Formula; Space group; System; Functional; Remark; Result
PbCdSSe; R3m, rhombohedral; at 2 GPa; r2SCAN+D3(BJ); -; hole effective mass mh* harmonically averaged over directions 0.431 m_e
BN; P63/mmc; +3.6% biaxial strain in the (0001) plane; r2SCAN meta-GGA; doubtful; hole effective mass mh* harmonically averaged over directions 1.305 m_e
SrCaC2O6; Pmc21; -; r2SCAN meta-GGA; doubtful; hole effective mass mh* harmonically averaged over directions 3.970 m_e
Mg3SSe2; I-4m2; -; DFT (PBE); doubtful; hole effective mass mh* harmonically averaged over directions 0.618 m_e
Mg4SnSiO8; P3m1, trigonal; -; revTPSS; -; hole effective mass mh* harmonically averaged over directions 3.188 m_e
tungsten triselenide; P4/ncc, tetragonal; -; r2SCAN+rVV10; -; hole effective mass mh* harmonically averaged over directions 1.468 m_e
In4Ga4SSe7; P3m1; -; r2SCAN+D3(BJ); -; hole effective mass mh* harmonically averaged over directions 0.440 m_e
GeBiSbTe4; R3m; -0.5% biaxial strain in the (0001) plane; rev-vdW-DF2; doubtful: the gap is so narrow that the bands may be inverted; hole effective mass mh* harmonically averaged over directions 1.134 m_e
WMo3S8; Imm2; -1.5% biaxial strain in the (010) plane; GFN1-xTB (tight binding); -; hole effective mass mh* harmonically averaged over directions 1.241 m_e
Hf3TiO8; I-42m, tetragonal; +2.4% uniaxial strain along [110], other dimensions held; DFT (PBE); -; "hole effective mass mh* harmonically averaged over directions 1.765 m_e; strain energy Es 5.007 meV/atom; uniaxial stress (tension positive) 6.445 GPa"
Rb2PtC2; P-3m1, trigonal; on the lattice of K2PtC2; optB88-vdW; doubtful; hole effective mass mh* harmonically averaged over directions 0.368 m_e
InScAl2S6; Cm; -; r2SCAN meta-GGA; -; hole effective mass mh* harmonically averaged over directions 2.124 m_e